Calculated properties

SnGe₂Si (Pc, #7) was studied in DFT (r2SCAN), where its ρ_calc equals 4.92 g/cm³ and its cohesive energy equals 3.88 eV per atom.

Within r²SCAN+rVV10, W₄Mg₃Se₄S₄Cl₆ (P3, #143) is found to have an E_form of -1.37 eV per atom.

Within DFT (r2SCAN), TiBaN₂ (P4/nmm, #129) is found to have a G-modulus of 49 GPa and a Young's modulus E of 129 GPa.

Within DFT (r2SCAN), PdFe₃ (110) (Fm3̄m, #225) is found to have a surface energy per unit area of 2.01 J/m^2.

Within HSE06 with spin-orbit coupling where it matters, at 300 K, Be₆Mg₂Te₃Se₅ (P1, #1) is found to have a HSE06 density-of-states hole mass mdh of 0.52 m0.

Within r²SCAN+U, nickel(II) iodate (P3, #143) is found to have a maximum magnetic moment on an individual atom of 1.72 Bohr magnetons, a saturation magnetic polarisation Js of 0.00 T and a min(E_non-FM) − EFM of -1 meV per magnetic atom.

La₅B₄N₉ (Pbcm, #57) was studied in DFT (r2SCAN), where its total magnetic moment per atom equals 0.00 μB per atom.

Zr₂NaN₃ (P3̄m1, #164) was studied in DFT (r2SCAN), where its Raman scattering efficiency of the strongest peak above 50 cm⁻¹ equals 953.8 10⁻⁹ per cm and steradian, its total Raman scattering efficiency above 50 cm⁻¹ (excluding LO modes) equals 2199.7 10⁻⁹ per cm and steradian, its area of the most intense Raman band as a percentage of the total spectral area equals 43 % and its highest zone-centre vibrational wavenumber excluding the longitudinal-optical (LO) shift equals 629 1/cm.

Within r²SCAN+rVV10, the (331) surface of Pm2Sn2O7 (Fd-3m) (remark: may be polar) is found to have a surface energy per unit area of 1.81 J/m^2.

Within DFT (r2SCAN), Ni₄LuAs₂ (110) (P4₂/mnm, #136) (without spin polarization) is found to have a surface energy per unit area of 1.55 J/m^2.

Within DFT (r2SCAN), Pt₅NiCo₃ (105) (I4mm, #107) is found to have a surface energy per unit area of 1.99 J/m^2.

In experiments on Cu2S (phase not stated), the band gap is 1.2 eV. Within r²SCANh, tetragonal chalcocite (cuprous sulfide) is found to have a theoretical VBM–CBM gap of 1.56 eV.